| crystal | symmetry | system | observed | method | remark | result |
|---|---|---|---|---|---|---|
| Fe3NiPbSb12 | #148 | NM calculation | - | DFT-r2SCAN | - | density 8.18 g/cm³; cohesive energy 3.03 eV/atom; states at Fermi level 0.015 per eV per atom |
| ZnIn22SnO32 | #111 | - | - | DFT-PBEsol | - | density 6.79 g/cm³; energy above competing phases 83 meV/atom; states at Fermi level 0.13 per eV per atom |
| Ag2Be6GaAlO10 | #164 | - | - | DFT-r2SCAN | - | shear modulus 93 GPa; Young's modulus 241 GPa |
| LuN | #225 | temperature: 300 | - | Boltzmann equation in the hybrid HSE06 | - | mean lattice thermal conductivity in HSE06 at 300 K 30.4 W/(m K); lattice thermal conductivity in its worst direction at 300 K by the Boltzmann equation in HSE06 30.40 W/(m K); ratio of the best direction's lattice thermal conductivity to the worst's at 300 K by the Boltzmann equation in HSE06 1.00; mean width of the phonons, as a share of their frequency, at 300 K by the Boltzmann equation in HSE06 1.30 %; share of the lattice thermal conductivity that is tunnelling between modes at 300 K by the Boltzmann equation in HSE06 0.51 % |
| Pb3Y2Si3O12 | P63/m | (10-11) surface | - | DFT-r2SCAN | - | surface energy 0.69 J/m2 |
| AlSb(BO3)2 | #148 | (10-14) surface | - | r²SCAN+rVV10 | - | ionization potential 6.51 eV |
| Be4TeS3 | I-42m | - | - | r²SCAN+rVV10 | - | magnetic moment 0.00 μB/atom |
| ScMn3Co8Si4 | #221 | - | - | DFT-PBEsol | - | phonon-limited resistivity at 300 K along the best direction 23.16 μΩ cm; mean spin polarisation of a current that phonons alone scatter 100 %; size of the mean spin polarisation of a current that phonons alone scatter 100 %; largest spin polarisation along any direction of a current that phonons alone scatter 100 % |
| LuAuGe | #216 | - | - | DFT-r2SCAN | without spin-orbit coupling | computed band gap 0.00 eV |
| SrNb2O4 | #57 | - | - | DFT-HSE06 | - | magnetic moment 0.00 μB/atom |
| Be4AlSbTe4 | #160 | temperature: 300 | - | Boltzmann equation in r²SCAN+rVV10 | - | mean lattice thermal conductivity in r2SCAN with dispersion forces at 300 K 34.1 W/(m K); lattice thermal conductivity in its worst direction at 300 K by the Boltzmann equation in r2SCAN 25.21 W/(m K); ratio of the best direction's lattice thermal conductivity to the worst's at 300 K by the Boltzmann equation in r2SCAN 1.53; mean width of the phonons, as a share of their frequency, at 300 K by the Boltzmann equation in r2SCAN 0.36 %; share of the lattice thermal conductivity that is tunnelling between modes at 300 K by the Boltzmann equation in r2SCAN 0.28 % |
| TiPoO4 | C2/c | - | - | r²SCANh | - | electronic permittivity 6.72; lowest optical vibration at Γ 73 cm⁻¹; highest vibration at Γ, with the longitudinal shift 752 cm⁻¹ |
| Sn3GeO4 | R3 | - | - | r²SCAN+rVV10 | - | density 5.98 g/cm³; energy above competing phases 125 meV/atom; cohesive energy 4.57 eV/atom |
| KNaLi2Mg2Si2S8 | #81 | (201) surface | - | r²SCAN+rVV10 | perhaps lowered by a distortion | surface energy 0.60 J/m2 |
| AgP2 | #15 | - | AgP2 (P21/c): formation enthalpy = -44.3 kJ/mol | DFT-r2SCAN | - | formation energy 0.01 eV/atom |
| ScMn | #123 | - | - | DFT-r2SCAN | - | formation energy -0.05 eV/atom |